vdW-DF3-opt1 run on ZnCdGe2As4 (P1, triclinic) (remark: doubtful: it includes the strain energy of another functional's geometry) finished: formation enthalpy = -0.1 eV/atom